Relaxed structures from a DFT study of Sb on Al's site at the Sb core of the 30° Shockley partial in AlSb (F-43m)

They can include metastable forms and reference structures, such as a clean host or a free molecule. Learned potentials proposed many of the starting structures, and made any amorphous part.

The host after the guest has left (288 Al and 288 Sb atoms), relaxed in r2SCAN:
576
Lattice="23.3494 -21.4254 1.0394 22.1577 21.4254 -0.9375 0 0 17.4789" pbc="T T T"
Sb 13.62 10.257 -0.398
Al 16.163 11.135 -0.261
Al 31.306 11.099 -0.348
Sb 18.737 6.682 -0.215
Sb 26.314 6.656 -0.181
Al 28.83 7.537 -0.241
Al 21.266 7.558 -0.179
Sb 21.235 10.232 -0.19
Sb 28.796 10.207 -0.247
Al 23.761 11.113 -0.185
Sb 16.192 13.816 -0.23
Al 26.28 14.67 -0.179
Al 26.388 3.984 -0.122
Sb 23.761 13.788 -0.142
Al 18.732 14.699 -0.15
Sb 26.308 17.346 -0.091
Sb 18.803 17.376 -0.051
Al 21.342 18.281 -0.018
Al 14.148 -3.179 0.239
Al 29.265 -3.122 0.25
Sb 31.916 -7.552 0.425
Sb 11.724 -4.26 0.424
Sb 34.472 -3.904 0.418
Al 11.696 -6.89 0.452
Al 34.45 -6.607 0.526
Sb 9.155 -7.678 0.609
Al 6.656 -3.183 0.757
Al 37.035 -3.063 0.916
Sb 6.705 -0.492 0.955
Al 4.275 0.479 1.098
Sb 44.941 -0.467 1.24
Al 42.432 0.445 1.274
Sb 37.21 -0.404 1.374
Sb 4.629 3.136 1.352
Al 7.195 4.003 1.468
Sb 7.254 6.683 1.537
Al 37.588 4.08 1.62
Sb 37.624 6.743 1.653
Al 9.8 7.561 1.706
Sb 12.451 3.08 1.817
Sb 35.082 3.252 1.81
Al 32.593 7.6 1.799
Sb 32.575 10.257 1.821
Al 12.352 11.179 1.762
Sb 10.488 -0.71 1.908
Al 14.978 4.01 1.938
Sb 14.921 6.687 1.863
Sb 30.098 6.664 1.936
Sb 17.439 10.249 1.936
Al 27.535 11.091 1.948
Al 30.162 3.989 2.002
Sb 22.53 6.663 2.014
Al 25.052 7.542 2.005
Al 17.457 7.571 1.955
Sb 25.016 10.214 1.995
Al 19.973 11.129 1.993
Sb 19.99 13.807 2.036
Sb 27.527 13.76 1.984
Sb 32.743 -0.455 2.117
Al 12.853 0.445 2.143
Sb 20.078 3.11 2.058
Sb 27.654 3.097 2.067
Al 22.601 3.99 2.075
Al 22.519 14.694 2.055
Al 25.111 18.273 2.127
Sb 17.742 -0.456 2.235
Sb 25.292 -0.466 2.214
Al 20.244 0.44 2.214
Al 27.806 0.425 2.178
Sb 22.582 17.374 2.155
Sb 20.42 -18.298 2.412
Al 22.942 -17.397 2.393
Al 22.988 -6.692 2.444
Sb 15.38 -4.045 2.441
Sb 22.922 -4.019 2.361
Al 17.878 -3.13 2.365
Al 25.445 -3.136 2.375
Sb 23.007 -14.72 2.463
Al 17.978 -13.806 2.507
Al 25.538 -13.836 2.491
Sb 25.556 -11.157 2.5
Sb 17.978 -11.135 2.524
Al 20.496 -10.25 2.482
Sb 20.467 -7.577 2.451
Sb 28.077 -7.597 2.512
Al 15.427 -6.719 2.512
Sb 30.564 -4.013 2.478
Al 10.424 -3.328 2.542
Al 33.092 -3.078 2.532
Al 12.945 -10.319 2.645
Al 28.092 -10.279 2.566
Al 30.607 -6.689 2.586
Al 35.062 0.712 2.619
Sb 33.173 -11.17 2.694
Sb 12.937 -7.664 2.654
Sb 35.723 -7.55 2.742
Al 7.894 -6.829 2.806
Sb 7.925 -4.179 2.842
Al 8.26 0.428 2.919
Al 38.274 -6.698 2.984
Sb 38.335 -4.02 3.076
Al 40.898 -3.144 3.182
Sb 3.224 -0.48 3.349
Sb 41.162 -0.475 3.423
Al 0.687 0.442 3.372
Al 38.664 0.401 3.515
Sb 8.537 3.036 3.615
Sb 38.815 3.103 3.755
Al 11.093 3.938 3.934
Sb 11.085 6.636 3.912
Al 36.37 7.614 3.86
Al 33.876 4.171 4.005
Sb 33.835 6.809 3.994
Al 13.621 7.564 4.024
Sb 13.622 10.258 3.971
Al 31.312 11.113 4.028
Al 28.835 7.548 4.125
Sb 28.799 10.218 4.123
Al 16.162 11.141 4.11
Sb 16.184 13.824 4.143
Sb 16.258 3.118 4.163
Sb 31.431 3.1 4.175
Al 18.793 4.001 4.223
Al 26.385 3.984 4.246
Sb 18.73 6.676 4.155
Sb 26.32 6.657 4.187
Al 21.261 7.554 4.192
Sb 21.237 10.23 4.179
Al 23.763 11.112 4.184
Sb 23.774 13.79 4.224
Al 18.726 14.699 4.224
Al 26.297 14.671 4.189
Al 31.521 0.405 4.327
Sb 23.871 3.098 4.271
Sb 18.789 17.375 4.328
Sb 26.355 17.354 4.274
Sb 13.927 -0.48 4.415
Sb 21.511 -0.458 4.408
Sb 29.018 -0.466 4.407
Al 24.022 0.428 4.391
Al 16.436 0.453 4.383
Al 21.328 18.275 4.354
Al 21.65 -3.129 4.536
Sb 24.211 -18.301 4.569
Al 19.159 -17.4 4.609
Al 26.756 -17.415 4.605
Al 21.74 -13.826 4.648
Sb 24.26 -7.585 4.639
Al 19.203 -6.691 4.637
Sb 19.137 -4.018 4.559
Sb 26.728 -4.029 4.584
Al 14.092 -3.156 4.607
Al 29.255 -3.127 4.628
Sb 19.222 -14.72 4.677
Sb 26.813 -14.736 4.68
Sb 21.755 -11.148 4.666
Al 16.719 -10.253 4.719
Al 24.28 -10.261 4.674
Sb 16.69 -7.583 4.698
Al 26.789 -6.703 4.675
Al 29.365 -13.883 4.785
Sb 14.211 -11.153 4.821
Sb 29.38 -11.185 4.764
Sb 31.921 -7.559 4.793
Al 11.643 -6.76 4.818
Sb 11.61 -4.088 4.79
Sb 34.488 -3.906 4.781
Al 31.908 -10.255 4.86
Al 34.456 -6.611 4.892
Sb 9.135 -7.648 4.998
Al 6.751 -3.277 5.064
Sb 7.268 -0.641 5.144
Al 35.12 0.712 5.235
Al 37.073 -3.098 5.263
Al 4.641 0.42 5.533
Sb 44.856 -0.469 5.592
Sb 37.437 -0.473 5.723
Al 42.351 0.45 5.654
Sb 4.724 3.093 5.741
Al 7.311 3.85 5.889
Sb 7.309 6.575 5.93
Al 37.614 4.08 5.957
Sb 37.635 6.742 6.022
Sb 35.125 3.228 6.133
Al 9.822 7.548 6.08
Al 12.354 11.18 6.132
Sb 12.38 3.098 6.202
Sb 14.904 6.673 6.236
Al 32.586 7.618 6.205
Sb 32.57 10.276 6.209
Al 14.941 3.988 6.314
Al 30.151 3.998 6.341
Sb 30.093 6.674 6.307
Al 17.445 7.558 6.324
Sb 17.435 10.239 6.303
Al 27.527 11.08 6.321
Al 12.464 0.436 6.443
Sb 20.071 3.109 6.427
Sb 27.646 3.099 6.437
Al 22.596 3.987 6.445
Sb 22.526 6.659 6.383
Al 25.048 7.537 6.372
Sb 25.009 10.208 6.366
Al 19.971 11.12 6.362
Sb 27.504 13.745 6.365
Sb 19.993 13.798 6.401
Al 22.522 14.688 6.419
Sb 32.962 -0.396 6.47
Sb 22.59 17.366 6.511
Al 25.119 18.267 6.489
Sb 9.884 -0.651 6.609
Sb 17.703 -0.453 6.576
Sb 25.263 -0.469 6.602
Al 20.218 0.44 6.568
Al 27.766 0.427 6.578
Sb 22.918 -4.021 6.737
Al 17.855 -3.124 6.726
Al 25.44 -3.138 6.748
Sb 20.408 -18.297 6.779
Al 22.936 -17.397 6.753
Sb 23.003 -14.72 6.824
Al 25.532 -13.826 6.847
Sb 20.466 -7.576 6.827
Al 22.987 -6.694 6.816
Sb 15.351 -4.024 6.799
Sb 30.592 -3.992 6.842
Al 17.985 -13.803 6.874
Sb 17.98 -11.132 6.897
Sb 25.559 -11.148 6.86
Al 28.095 -10.264 6.918
Al 20.497 -10.249 6.854
Sb 28.089 -7.582 6.872
Al 15.411 -6.7 6.878
Al 33.125 -3.044 6.889
Al 12.931 -10.277 7.008
Sb 12.907 -7.61 6.997
Al 30.622 -6.674 6.951
Al 10.283 -3.272 6.979
Sb 33.178 -11.181 7.064
Sb 35.719 -7.549 7.114
Al 7.853 -6.812 7.21
Sb 7.818 -4.16 7.31
Al 38.268 -6.693 7.364
Sb 38.317 -4.013 7.471
Al 40.879 -3.133 7.56
Sb 3.181 -0.475 7.587
Al 0.67 0.456 7.638
Sb 41.076 -0.456 7.83
Al 38.567 0.474 7.967
Sb 38.8 3.148 8.135
Sb 8.607 3.056 8.194
Al 36.367 7.615 8.223
Al 33.875 4.046 8.348
Sb 11.112 6.681 8.304
Sb 33.861 6.718 8.35
Sb 13.632 10.277 8.342
Al 11.123 4 8.376
Al 13.641 7.59 8.402
Al 31.3 11.133 8.403
Sb 16.24 3.114 8.532
Sb 31.396 3.127 8.533
Sb 18.723 6.672 8.525
Al 28.83 7.544 8.501
Sb 28.795 10.216 8.497
Al 16.173 11.146 8.478
Sb 16.197 13.824 8.508
Al 31.608 0.465 8.614
Sb 23.868 3.097 8.642
Al 18.779 3.995 8.591
Al 26.385 3.986 8.618
Sb 26.313 6.658 8.56
Al 21.255 7.549 8.562
Sb 21.23 10.226 8.551
Al 23.756 11.108 8.557
Sb 23.757 13.785 8.601
Al 18.737 14.703 8.587
Al 26.276 14.668 8.567
Sb 13.798 -0.458 8.698
Sb 29.098 -0.457 8.74
Al 16.347 0.441 8.693
Sb 26.301 17.344 8.666
Sb 18.806 17.378 8.682
Al 21.346 18.282 8.712
Sb 21.47 -0.458 8.775
Al 8.919 0.43 8.796
Al 23.987 0.426 8.768
Sb 24.211 -18.294 8.919
Al 26.754 -17.403 8.949
Sb 19.114 -4.013 8.925
Sb 26.741 -4.022 8.948
Al 21.632 -3.129 8.903
Al 19.161 -17.395 8.982
Sb 19.224 -14.717 9.046
Sb 26.811 -14.724 9.021
Al 21.744 -13.825 9.014
Sb 21.762 -11.148 9.032
Al 24.286 -10.259 9.039
Sb 24.268 -7.583 9.005
Al 19.189 -6.687 9.004
Al 26.798 -6.698 9.039
Al 14.058 -3.123 8.958
Al 29.271 -3.122 8.989
Al 29.358 -13.858 9.103
Sb 29.378 -11.167 9.108
Al 16.708 -10.25 9.086
Sb 16.673 -7.577 9.062
Sb 14.193 -11.138 9.183
Al 31.91 -10.255 9.224
Sb 31.919 -7.56 9.163
Al 11.633 -6.745 9.188
Sb 11.589 -4.078 9.151
Sb 34.472 -3.907 9.156
Al 34.452 -6.61 9.264
Sb 9.129 -7.636 9.374
Al 6.641 -3.166 9.543
Al 37.036 -3.066 9.652
Al 4.283 0.507 9.834
Sb 6.7 -0.496 9.865
Sb 44.926 -0.463 9.922
Al 42.422 0.446 9.979
Sb 37.211 -0.407 10.11
Sb 4.65 3.158 10.109
Al 7.218 4.047 10.25
Sb 7.257 6.718 10.287
Al 37.589 4.077 10.354
Sb 37.629 6.739 10.387
Sb 35.084 3.248 10.547
Al 9.811 7.569 10.458
Al 32.594 7.609 10.538
Al 12.357 11.185 10.505
Sb 12.458 3.119 10.599
Sb 14.925 6.702 10.614
Sb 32.573 10.27 10.559
Al 14.98 4.027 10.703
Al 30.163 3.993 10.741
Sb 30.1 6.669 10.675
Al 25.048 7.543 10.744
Al 17.46 7.576 10.701
Sb 25.016 10.217 10.737
Sb 17.44 10.252 10.677
Al 19.972 11.129 10.734
Al 27.534 11.101 10.691
Sb 27.524 13.773 10.734
Sb 20.061 3.107 10.794
Sb 27.655 3.099 10.805
Al 22.59 3.985 10.813
Sb 22.525 6.659 10.753
Sb 19.985 13.806 10.776
Al 22.512 14.694 10.796
Sb 25.296 -0.467 10.945
Sb 32.749 -0.455 10.857
Sb 17.623 -0.446 10.925
Al 20.162 0.435 10.926
Al 27.809 0.427 10.914
Sb 22.564 17.372 10.895
Al 25.084 18.284 10.872
Sb 10.266 -0.476 11
Al 12.71 0.475 10.962
Sb 20.42 -18.299 11.14
Al 22.941 -17.394 11.114
Sb 22.922 -4.02 11.095
Al 17.83 -3.115 11.092
Al 25.446 -3.137 11.11
Sb 23.008 -14.718 11.189
Al 17.981 -13.806 11.242
Al 25.537 -13.83 11.207
Sb 25.558 -11.152 11.226
Al 20.498 -10.25 11.216
Sb 20.469 -7.577 11.184
Sb 28.08 -7.59 11.239
Al 15.398 -6.685 11.243
Al 22.99 -6.693 11.178
Sb 15.321 -4.008 11.157
Sb 30.569 -4.012 11.217
Sb 17.982 -11.135 11.257
Al 28.092 -10.27 11.279
Al 30.611 -6.689 11.322
Al 10.322 -3.138 11.315
Al 33.097 -3.077 11.272
Sb 33.178 -11.163 11.44
Al 12.925 -10.256 11.378
Sb 12.89 -7.58 11.378
Al 35.068 0.709 11.36
Sb 35.726 -7.545 11.483
Al 7.877 -6.768 11.582
Al 38.276 -6.695 11.723
Sb 7.877 -4.106 11.665
Sb 38.336 -4.017 11.814
Al 40.9 -3.141 11.916
Sb 3.089 -0.457 12.014
Sb 41.171 -0.472 12.148
Al 0.598 0.457 12.066
Al 8.03 0.455 12.061
Al 38.671 0.399 12.246
Sb 8.467 3.1 12.433
Sb 38.817 3.1 12.488
Al 36.372 7.618 12.585
Al 11.061 3.918 12.712
Al 33.879 4.168 12.741
Sb 11.076 6.624 12.673
Sb 33.84 6.806 12.726
Sb 13.618 10.256 12.716
Al 13.613 7.561 12.774
Al 31.315 11.121 12.766
Sb 16.266 3.116 12.914
Sb 31.433 3.1 12.913
Sb 18.732 6.676 12.899
Sb 26.321 6.659 12.925
Al 21.262 7.555 12.934
Al 28.836 7.553 12.864
Sb 21.236 10.231 12.92
Sb 28.802 10.225 12.863
Al 16.159 11.139 12.851
Al 23.761 11.115 12.926
Sb 16.18 13.823 12.884
Al 26.284 14.682 12.934
Sb 23.87 3.098 13.005
Al 18.797 4.002 12.97
Al 26.385 3.985 12.983
Sb 23.766 13.791 12.967
Al 18.721 14.699 12.964
Sb 26.323 17.361 13.027
Sb 21.494 -0.458 13.102
Sb 29.021 -0.466 13.143
Al 16.403 0.447 13.138
Al 24.011 0.426 13.109
Al 31.524 0.405 13.065
Sb 18.778 17.376 13.068
Al 21.312 18.28 13.093
Sb 13.884 -0.463 13.217
Sb 24.178 -18.29 13.3
Al 19.16 -17.4 13.34
Al 26.713 -17.379 13.328
Sb 19.125 -4.015 13.272
Sb 26.73 -4.03 13.319
Al 21.64 -3.128 13.261
Sb 19.225 -14.721 13.41
Sb 26.793 -14.704 13.406
Al 21.743 -13.825 13.38
Sb 21.758 -11.148 13.4
Al 24.283 -10.261 13.406
Al 16.72 -10.25 13.446
Sb 16.686 -7.578 13.411
Sb 24.261 -7.585 13.373
Al 19.199 -6.689 13.363
Al 26.791 -6.704 13.409
Al 14.078 -3.133 13.358
Al 29.256 -3.127 13.365
Al 29.329 -13.808 13.493
Sb 14.211 -11.147 13.529
Sb 29.367 -11.129 13.49
Sb 31.924 -7.548 13.534
Sb 11.564 -3.981 13.54
Sb 34.493 -3.9 13.522
Al 31.909 -10.24 13.599
Al 11.621 -6.679 13.57
Al 34.46 -6.604 13.632
Sb 9.139 -7.638 13.739
Al 6.683 -3.179 13.895
Al 37.079 -3.094 14.004
Al 35.13 0.71 13.977
Sb 6.837 -0.506 14.188
Al 4.365 0.466 14.208
Sb 44.831 -0.463 14.33
Al 42.335 0.45 14.394
Sb 37.453 -0.469 14.463
Sb 4.629 3.136 14.469
Al 7.179 4.035 14.581
Sb 7.248 6.71 14.646
Al 37.618 4.08 14.691
Sb 37.638 6.742 14.749
Al 9.801 7.563 14.82
Sb 35.128 3.228 14.871
Al 32.589 7.606 14.938
Sb 32.578 10.261 14.936
Al 12.351 11.184 14.874
Sb 12.404 3.053 14.958
Sb 14.905 6.668 14.981
Sb 30.093 6.669 15.043
Sb 17.432 10.238 15.043
Al 14.95 3.984 15.063
Al 30.151 3.995 15.078
Sb 22.535 6.664 15.122
Al 25.055 7.544 15.111
Al 17.445 7.559 15.067
Sb 25.017 10.216 15.104
Al 19.967 11.12 15.102
Al 27.535 11.093 15.06
Sb 19.985 13.797 15.141
Sb 27.52 13.763 15.101
Sb 32.965 -0.393 15.21
Sb 20.089 3.111 15.166
Sb 27.645 3.097 15.174
Al 22.608 3.992 15.184
Al 22.512 14.688 15.161
Al 25.084 18.277 15.231
Sb 17.766 -0.458 15.281
Sb 25.256 -0.472 15.326
Al 20.262 0.441 15.286
Al 27.76 0.424 15.309
Sb 22.566 17.365 15.254
Sb 20.394 -18.295 15.518
Al 22.917 -17.387 15.491
Sb 15.375 -4.043 15.516
Sb 22.914 -4.022 15.465
Al 17.874 -3.13 15.457
Al 25.438 -3.141 15.482
Al 12.665 0.42 15.457
Sb 22.996 -14.712 15.564
Al 17.989 -13.804 15.609
Al 25.522 -13.814 15.587
Sb 17.982 -11.133 15.627
Sb 25.553 -11.138 15.602
Al 20.5 -10.251 15.588
Sb 20.465 -7.577 15.555
Sb 28.085 -7.569 15.615
Al 15.427 -6.716 15.606
Al 22.987 -6.696 15.55
Sb 30.592 -3.986 15.582
Al 33.126 -3.041 15.629
Al 12.94 -10.298 15.721
Al 28.086 -10.248 15.662
Sb 12.926 -7.636 15.691
Al 30.621 -6.668 15.691
Sb 33.174 -11.168 15.807
Sb 35.72 -7.545 15.856
Al 7.875 -6.796 15.946
Al 10.376 -3.295 15.859
Sb 7.874 -4.138 16.039
Al 38.268 -6.691 16.106
Sb 38.318 -4.01 16.214
Al 40.879 -3.129 16.305
Sb 3.082 -0.464 16.356
Al 0.605 0.46 16.407
Al 8.008 0.488 16.367
Sb 10.378 -0.679 16.475
Sb 41.089 -0.454 16.588
Al 38.576 0.477 16.716
Sb 8.471 3.114 16.762
Sb 38.799 3.154 16.878
Sb 11.075 6.633 17.035
Al 36.371 7.603 16.954
Al 11.068 3.933 17.071
Al 33.875 4.043 17.086
Sb 33.862 6.714 17.088
Al 13.613 7.563 17.138
Sb 16.283 3.115 17.269
Sb 31.395 3.125 17.271
Al 18.807 4.01 17.329
Al 31.602 0.463 17.352
Sb 23.874 3.096 17.381
Sb 14.132 -0.498 17.512
Sb 21.493 -0.46 17.509
Sb 29.089 -0.457 17.478
Al 24.002 0.424 17.503
Al 16.581 0.455 17.472
Al 21.644 -3.131 17.64
Sb 24.175 -18.289 17.664
Al 19.161 -17.393 17.727
Al 26.709 -17.383 17.691
Sb 24.264 -7.583 17.748
Al 19.197 -6.694 17.74
Sb 19.13 -4.02 17.658
Sb 26.736 -4.023 17.689
Sb 19.223 -14.714 17.789
Sb 26.791 -14.709 17.771
Al 21.744 -13.824 17.762
Sb 21.759 -11.146 17.776
Al 16.714 -10.262 17.821
Al 24.285 -10.26 17.787
Sb 16.684 -7.59 17.795
Al 26.795 -6.699 17.786
Al 29.33 -13.825 17.863
Sb 14.2 -11.154 17.906
Sb 29.366 -11.143 17.861
Al 31.904 -10.246 17.965
